1. Te3SeO8 [C2], at 8 GPa: PET-MAD-S 1.6 (machine-learned potential) (remark: without LO-TO splitting) highest zone-center phonon 821 cm-1
2. Ag2NiAl3 [P4/mmm]: optB88-vdW (remark: without LO-TO splitting) highest zone-center phonon 320 cm-1
3. BaBO3 [P1]: r²SCAN (remark: without LO-TO splitting) highest zone-center phonon 1422 cm-1
4. Zn2Si2PAs3 [C2], +2% isotropic strain within the (001) plane: PBEsol (remark: without LO-TO splitting) highest zone-center phonon 429 cm-1
5. TiPdAg2 [Pmmn]: EAM (force field) (remark: without LO-TO splitting) highest zone-center phonon 226 cm-1
6. ZnAgCu [I4mm]: PBEsol (remark: without LO-TO splitting) highest zone-center phonon 191 cm-1
7. Na4CaSb2 [R-3m]: PET-OMAD-S (machine-learned potential) (remark: without LO-TO splitting) highest zone-center phonon 216 cm-1
8. ScGaCO [R-3m]: PBEsol (remark: without LO-TO splitting) highest zone-center phonon 645 cm-1
9. MnP-type zirconium monotelluride [Pnma]: PET-OMat-S (machine-learned potential) (remark: without LO-TO splitting) highest zone-center phonon 204 cm-1
10. RuPt5 [C2/m]: r²SCAN (remark: without LO-TO splitting) highest zone-center phonon 202 cm-1
11. V2Fe [P-3m1], at 5 GPa: r²SCAN (remark: without LO-TO splitting) highest zone-center phonon 329 cm-1
12. Bi3S3O2 [I4/mmm], (001) plane strained biaxially by +2.4%, remaining dimensions unchanged: PET-OMat-S+D3(BJ) (machine-learned potential) (remark: without LO-TO splitting) highest zone-center phonon 504 cm-1
13. Ca2AuO2Br [R-3m]: LDA (remark: without LO-TO splitting) highest zone-center phonon 612 cm-1
14. GeSi5C5Sn [P3m1], at 20 GPa: PBEsol (remark: without LO-TO splitting) highest zone-center phonon 971 cm-1
15. Hf2Ti2O [P4/mmm], +2% uniaxial strain along [110]: r²SCAN (remark: doubtful; without LO-TO splitting) highest zone-center phonon 484 cm-1
16. half-Heusler ZrPtSn: PET-OMAD-S (machine-learned potential) (remark: without LO-TO splitting) highest zone-center phonon 188 cm-1
17. vanadium monophosphide (VP) [I41md], lattice parameters set to WP values: BEEF-vdW (remark: without LO-TO splitting) highest zone-center phonon 352 cm-1
18. MgHg2Sn2Se5 [R3m]: PET-OMat-S (machine-learned potential) (remark: without LO-TO splitting) highest zone-center phonon 211 cm-1
19. beryllium peroxide (BeO2) [Pa-3]: LDA (remark: without LO-TO splitting) highest zone-center phonon 964 cm-1
20. Pd7Ga [Fm-3m]: HSE06 (remark: without LO-TO splitting) highest zone-center phonon 241 cm-1
21. RbTaSCl4 [C2]: PBEsol (remark: without LO-TO splitting) highest zone-center phonon 464 cm-1
22. CsMg4As3 [P4/mmm]: MACE-MPA-0 (machine-learned potential) (remark: without LO-TO splitting) highest zone-center phonon 278 cm-1
23. NiAl4 [R-3m], lattice parameters set to AgAl4 values: PBEsol (remark: without LO-TO splitting) highest zone-center phonon 278 cm-1
24. CaRhSn [P4/nmm]: r²SCAN (remark: without LO-TO splitting) highest zone-center phonon 206 cm-1
25. Au6LiAg [Cmmm], under uniaxial strain of +1.5% in the [010] direction, other dimensions fixed: MACE-MPA-0 (machine-learned potential) (remark: without LO-TO splitting) highest zone-center phonon 231 cm-1
26. GaAlB2P4 [Pm], -2.4% isotropic strain within the (100) plane: MACE-MPA-0 (machine-learned potential) (remark: without LO-TO splitting) highest zone-center phonon 555 cm-1
27. K2CuIrH6 [P-3m1], -0.5% biaxial strain in the (0001) plane: MACE-MPA-0+D3(BJ) (machine-learned potential) (remark: without LO-TO splitting) highest zone-center phonon 1904 cm-1
28. TaNbO2Br4I2 [Cm]: SevenNet-0+D3(BJ) (machine-learned potential) (remark: without LO-TO splitting) highest zone-center phonon 336 cm-1
29. TiMo4Al3 [I4/mmm], lattice parameters set to TiCu4Al3 values: PET-OMat-S (machine-learned potential) (remark: without LO-TO splitting) highest zone-center phonon 415 cm-1
30. In3AlP2As2 [P3m1], -1.5% axial strain in the [1-100] direction: GFN1-xTB (tight binding) (remark: without LO-TO splitting) highest zone-center phonon 365 cm-1
31. Sc2GaSi2 [P4/mbm]: PET-OMat-S (machine-learned potential) (remark: without LO-TO splitting) highest zone-center phonon 433 cm-1
32. orthorhombic gallium sesquiselenide: r²SCAN (remark: without LO-TO splitting) highest zone-center phonon 280 cm-1